At the HSE06+D3(BJ) level, P at the Te position (PTe) (site 3 of 7) in Bi3Sb3Se2Te7 (space group P3m1, trigonal) (1 in 21) (remark: doubtful: the k-mesh, or the interpolation on it, may be too coarse) shows a calculated largest energy gap near the Fermi level of 0.315 eV. At the HSE06 hybrid DFT level, SnPb20S15Se6 (space group Cm, monoclinic) shows a calculated largest energy gap near the Fermi level of 0.614 eV and a calculated highest occupied to lowest unoccupied eigenvalue gap of 0.614 eV.